rev-vdW-DF2 predicts that the reaction Ru(acac)2(CO)2(g) + 18 O3(g) → Ru(s) + 12 CO2(g) + 7 H2(g) + 18 O2(g) (acac: acetylacetonate) (remark: this method missed its lab check, putting depositions too far uphill) has an electronic reaction energy of -57.89 eV, a reaction free energy with each gas at 1 bar (200 °C) of -70.45 eV, a reaction free energy with each gas at 1 bar (300 °C) of -72.84 eV and a reaction free energy with each gas at 1 bar (400 °C) of -75.21 eV.
RPBE//rev-vdW-DF2 predicts that the reaction Co(Me-amd)2(g) + 4 SiH3Cl(g) → CoSi2(s) + HMe-amd(g) + CH3NCNCH3(g) + 2 SiCl2(g) + 1/2 C2H4(g) + 6 H2(g) (HMe-amd: N,N'-dimethylacetamidine, Me-amd: N,N'-dimethylacetamidinate) (remark: this method missed its lab check, putting depositions too far uphill) has an electronic reaction energy of 1.31 eV, a reaction free energy with each gas at 1 bar (200 °C) of -2.22 eV, a reaction free energy with each gas at 1 bar (300 °C) of -2.88 eV and a reaction free energy with each gas at 1 bar (400 °C) of -3.54 eV.
rev-vdW-DF2 gives the reaction Ta(N(CH3)2)5(g) + Si2H6(g) → TaSi2(s) + 5 CH3NCH2(g) + 11/2 H2(g) (remark: this method missed its lab check, putting depositions too far uphill) an electronic reaction energy of 5.12 eV, a reaction free energy with each gas at 1 bar (200 °C) of -1.52 eV, a reaction free energy with each gas at 1 bar (300 °C) of -2.69 eV and a reaction free energy with each gas at 1 bar (400 °C) of -3.88 eV.
optB88-vdW//rev-vdW-DF2 predicts that the reaction RhH(CO)4(g) + 2 O2(g) → Rh(s) + 4 CO2(g) + 1/2 H2(g) (remark: this method missed its lab check, putting depositions too far uphill) has an electronic reaction energy of -10.42 eV, a reaction free energy with each gas at 1 bar (200 °C) of -10.76 eV, a reaction free energy with each gas at 1 bar (300 °C) of -10.85 eV and a reaction free energy with each gas at 1 bar (400 °C) of -10.94 eV.
rev-vdW-DF2 gives TiSi2 deposition via TiBr4(g) + 2 SiCl4(g) + 6 H2(g) → TiSi2(s) + 4 HBr(g) + 8 HCl(g) (remark: this method missed its lab check, putting depositions too far uphill) an electronic reaction energy of 9.12 eV, a reaction free energy with each gas at 1 bar (200 °C) of 6.78 eV, a reaction free energy with each gas at 1 bar (300 °C) of 6.30 eV and a reaction free energy with each gas at 1 bar (400 °C) of 5.83 eV.
RPBE//rev-vdW-DF2 gives the reaction PtF6(g) + 5/2 SiH4(g) → PtSi(s) + 3/2 SiF4(g) + 5 H2(g) (remark: this method missed its lab check, putting depositions too far uphill) an electronic reaction energy of -16.81 eV, a reaction free energy with each gas at 1 bar (200 °C) of -18.33 eV, a reaction free energy with each gas at 1 bar (300 °C) of -18.63 eV and a reaction free energy with each gas at 1 bar (400 °C) of -18.93 eV.
r²SCAN+rVV10//rev-vdW-DF2 gives the reaction Cu(acac)2(g) + 4 Al(CH3)3(g) → CuAl2(s) + 2 Al(acac)(CH3)2(g) + 8/3 CH3CCH(g) + 20/3 H2(g) (acac: acetylacetonate) (remark: this method missed its lab check, putting depositions too far uphill) an electronic reaction energy of 2.63 eV, a reaction free energy with each gas at 1 bar (200 °C) of -1.36 eV, a reaction free energy with each gas at 1 bar (300 °C) of -1.97 eV and a reaction free energy with each gas at 1 bar (400 °C) of -2.59 eV.
rev-vdW-DF2 predicts that the reaction Al(CH3CH(CH2)CH3)3(g) + 1/2 [NiCl2]2(g) → Ni(s) + Al(CH3CH(CH2)CH3)Cl2(g) + 2 CH3C(CH2)CH3(g) + H2(g) (remark: this method missed its lab check, putting depositions too far uphill) has an electronic reaction energy of -1.72 eV, a reaction free energy with each gas at 1 bar (200 °C) of -3.67 eV, a reaction free energy with each gas at 1 bar (300 °C) of -4.02 eV and a reaction free energy with each gas at 1 bar (400 °C) of -4.36 eV.